When Fe substituting for Ti in VTiCN [R3m] (1 in 7) is calculated with DFT-PBEsol, the substitution energy is 3.85 eV.

When Ga substituting for Sn in Au5Sn [R32] (1 in 4) is calculated with DFT-PBEsol (remark: doubtful), the substitution energy is 0.04 eV.

We ran DFT-PBEsol on Sc on the Ti site in Si₄TaTi [No. 5] (site fraction 1/5) and found that its substitution energy is -0.04 eV.

We ran MACE-MPA-0 (machine-learned potential) on S on the Se site in MoSe₂Te₂W [No. 187] (site fraction 1/8) (remark: doubtful: it includes the strain energy of another functional's geometry) and found that its substitution energy is -0.10 eV.

We ran DFT-PBE on Sn on the P site in β-Li₃O₄P (site fraction 1/4) and found that its substitution energy is 7.24 eV.

When As on the Si site (site 5 of 6) in HfSi₈Ti₂Zr [No. 8] (site fraction 1/16) is calculated with DFT-r2SCAN (remark: doubtful: it includes the strain energy of another functional's geometry), the substitution energy is 0.60 eV.

When V substituting for Ta in TaWS4 [P-6m2] (1 in 4) is calculated with PBE+D3(BJ), the substitution energy is 0.50 eV.

When S on the Se site (next to 2 Mo and 1 W) in MoNbSe₈W₂ [No. 25] (site fraction 1/16) is calculated with DFT-PBE (remark: doubtful: it includes the strain energy of another functional's geometry), the substitution energy is -0.32 eV.